[LDA] (0001)-oriented Pt₂Sn₃ surface [#194], 19.5 Å thin film: WF = 4.2 eV
[PBEsol] ZnCdMn4S8 [F-43m]: magnetization M = 0.6 μB per atom
[PBE] Ga3PAs2 [P3m1], Bi substituting for As (site 1 of 2), under +0.5% of biaxial strain in the (0001) plane ({111} on the underlying cubic axes), 12.5% Bi: a-axis lattice constant = 4.025 Å, lattice parameter c = 9.928 Å, mean dopant-site bond length (CN = 4) = 2.647 Å, ΔV_atom/V_atom = 1.405 %
[PBEsol] CuMnSb [#119]: a-axis lattice constant = 4.238 Å, lattice parameter c = 5.951 Å
[PBEsol] Ga3AlAs4 [P3m1], neutral Al-on-As antisite (site 4 of 4), 32-atom cell, from the pure elements (remark: doubtful: it includes the strain energy of another functional's geometry): energy of formation = 2.0 eV
[PBE] (100)-oriented PbSnSe₂ surface [#129], 4.3 Å thin film: IP = 4.7 eV
[PET-OMat-S (machine-learned potential)] rock-salt TaC, neutral vacancy on the C sublattice, 32-atom cell, Ta-rich growth conditions: energy of formation = -1.0 eV
[PBEsol] ScGa₂AlN₄ [#111], Pb atom occupying a Ga lattice site, sublattice concentration 1/8: net magnetic moment of the simulation cell (spin only) = 0.925 μB, largest local spin magnetic moment μ_spin = 0.130 μB
[PBE] C [Fd-3m], (110) surface, 8.8 Å film, hydrogen-capped: IP = 3.1 eV
[r2SCAN+D3(BJ)] BiSb₃Te₆ [#1]: a-axis lattice constant = 4.305 Å, b-axis lattice constant = 7.463 Å, lattice parameter c = 10.72 Å
[HSEsol] (11-20)-oriented GaAlN₂ surface [#160], 9.4 Å thin film: calculated smallest valence-to-conduction band gap at the same k-point = 3.395 eV
[PBE] TaWMo2N4 [P3m1], B substituting for N (next to 3 Mo and 3 W), 6.25% B: density of states within about 0.4 eV of the Fermi energy = 0.332 states/eV per atom